First-principles data

compound & theory & activation barrier from the separately adsorbed reactants [eV] \\
\hline
the reaction Mo((CH3)3CN)* + O* → Mo(CH3C(CH2)(CH3)N)* + OH* on Mo(111) & RPBE//rev-vdW-DF2 & 1.07 \\